Q: What does DD-PBE0 on HSE06 geometries give for a Be–Si defect pair (Be_{Al}–Si_{Al}) in 2H-AlN (charge +1, spin 1/2, about Cs symmetry, nucleus: Al with 4 N at 1.87 to 1.89 Å, 1.89 Å from the atom with the most spin)?
A: The quadrupole coupling eQVzz/h of ²⁷Al is 4.40 MHz and the net spin on the atom (in its Voronoi cell) is 0.000 electrons.

Task: estimate the DD-PBE0 on HSE06 geometries result for a Ga–vacancy defect pair (Ga_{Al}–V_{O}) in theta-Al₂O₃ (charge -1, spin 1/2, on the Al site with 4 O at a mean 1.77 Å and the O site with 3 Al at a mean 1.79 Å, about C1 symmetry, nucleus: Al with 3 O at 1.81 to 1.88 Å and 1 Ga at 2.42 Å, 2.99 Å from the atom with the most spin).
Answer: quadrupole coupling eQVzz/h of ²⁷Al -8.57 MHz and net spin on the atom (in its Voronoi cell) 0.203 electrons